Simulation summary

Q: What does r2SCAN+SOC give for Al_Ga in Y2PdGa in P4/mmm (on 1 of 8 sublattice sites)?
A: The density of states within about 0.4 eV of the Fermi level is 0.543 states/eV per atom.